First-principles data

hydrogen loss from adsorbed CH3CN (CH3CN* → CH2CN* + H*) on the Ni/Si-terminated NiSi(010) slab with bulk axes b < a < c | harmonic transition-state theory on r2SCAN+rVV10//rev-vdW-DF2 (remark: the same calculation in rev-vdW-DF2 missed its lab check on barriers) | log10 of the forward rate constant in s⁻¹ at 200 °C: 0.8 | log10 of the forward rate constant in s⁻¹ at 300 °C: 2.7 | log10 of the forward rate constant in s⁻¹ at 400 °C: 4.1 | log10 kb (s⁻¹ per site, unit coverages) at 300 °C: 3.2 | log10 of the fraction of gas-phase collisions with the surface that lead to reaction at 300 °C: 0.0
the reaction SiH3CH3* → CH3* + SiH3* on Si-terminated tetragonal WSi2(112) precovered with 4.8 CH3 per nm², 1.24 nm² cell | harmonic transition-state theory on rev-vdW-DF2 (remark: this method missed its lab check on clean surfaces' barriers; the surface itself rearranges; the layer rearranges into a higher form than its reference, and a lower one may exist; DFT didn't follow the whole path; further bonds break past the saddle) | log10 of the forward rate constant in s⁻¹ at 200 °C: -7.5 | log10 of the forward rate constant in s⁻¹ at 300 °C: -4.4 | log10 of the forward rate constant in s⁻¹ at 400 °C: -2.2 | log10 kb (s⁻¹ per site, unit coverages) at 300 °C: 4.9 | common logarithm of the reaction probability per surface collision from the gas phase at 300 °C, layer blocking not included: -17.8